Task: estimate the ωB97M-V//r2SCAN+rVV10 result for the reaction Sn* + 4 F* + DME(g) → Sn vacancy + SnF4(DME)(g) (DME = 1,2-dimethoxyethane) at a top Sn atom (originally bonded to 6 F) on SnF4 (001) surface (lateral cell area of 1.65 nm²) (remark: not checked against measurements).
Answer: overall reaction energy per removed atom 2.70 eV

Task: estimate the rev-vdW-DF2//r2SCAN+rVV10 result for the etch reaction HfF4(s) + 2 H2O(g) → HfF2(OH)2(g) + 2 HF(g) of HfF4 (bulk) (C2/c) (remark: only r2SCAN+rVV10 has a lab check's verdict).
Answer: overall reaction energy per removed atom 2.98 eV